Calculated properties

BEEF-vdW gives cesium strontium arsenide (CsSrAs) (space group P4/nmm) a cell volume per atom of 43 Å³/atom.
hybrid DFT (HSE06) gives Y2ZnFe3 intermetallic (space group R-3m) (remark: doubtful) a cell volume per atom of 19 Å³/atom.